First-principles data

| Formula | System | Functional | Remark | ⁷¹Ga QCC magnitude (C_Q), max. of 7 sites where the metal is Ga [MHz] | 1σ spread in the absolute ⁷¹Ga quadrupole coupling constant C_Q across 7 sites where the atom is Ga [MHz] |
|---|---|---|---|---|---|
| amorphous InGaZnO$_{4}$ with a low mass density of 5.24 g cm⁻³ | metal with a share of the trapped electrons at an O vacancy holding one H (charge -1; with two electrons trapped on metals) | HSE06 on r2SCAN geometries | such values missed their lab check; a learned potential made the glass; some sites may ionize in a larger cell; most sites are probably less stable than at charge +1 | 34.9 | 9.3 |